## C [Fd-3m], Be on C's site next to Mg on C's site, charge 0, spin 1, about C3v symmetry, nucleus: Be with 6 C at 1.63 to 1.89 Å and 1 Mg at 1.90 Å, part of the defect, 3.47 Å from the atom with the most spin
r²SCAN on HSE06 geometries results
A_iso(⁹Be): 0.64 MHz
dipolar hyperfine coupling constant T of ⁹Be (A∥ = a_iso + 2T): -0.09 MHz
beryllium-9 nuclear quadrupole coupling constant (NQCC): 1.84 MHz
N↑ − N↓ in the atom's Voronoi cell: 0.006 electrons